{"formula": "low-density amorphous SiO2 network", "case": "reaction Si-O + HF → Si-F + H-O of one molecule with one Si-O bond, encounter complex before reaction at one typical 1.62 Å bond, first shell of attacked Si: 4 O, of departing O: 2 Si, angle at O 125°", "xc": "r²SCAN+rVV10", "remark": "the glass is a bond-switching model", "internuclear distance r between the attacked silicon and the leaving oxygen [angstrom]": 1.65, "Si–F distance (attacked atom to the molecule's F) [angstrom]": 3.09, "distance between the attacking molecule's fluorine and the transferring hydrogen [angstrom]": 0.96, "distance between the leaving O and the transferred H [angstrom]": 1.57}
{"formula": "porous carbon-doped oxide (SiCOH) with a methyl-to-silicon ratio of 2:3 (Si27C18O45H54 supercell)", "case": "reaction Si-O + HF → Si-F + H-O of one molecule with one Si-O bond, in the final state after cleaving one typical 1.63 Å bond of a 133° Si–O–Si bridge, attacked Si center with 3 O and 1 C ligands, leaving O linked to 2 Si", "xc": "r²SCAN+rVV10", "remark": "the glass is a bond-switching model", "internuclear distance r between the attacked silicon and the leaving oxygen [angstrom]": 2.97, "Si–F distance (attacked atom to the molecule's F) [angstrom]": 1.60, "distance between the attacking molecule's fluorine and the transferring hydrogen [angstrom]": 3.30, "distance between the leaving O and the transferred H [angstrom]": 0.97}